reaction TiCp(NH)Cl2* → TiCpCl2* + NH* on N/Ti-terminated TiN(100) | rev-vdW-DF2 (remark: this method missed its lab check; a lower path, on which other bonds change too, may exist; a much lower path may exist) | energy barrier for the surface reaction from the adsorbed initial state 1.84 eV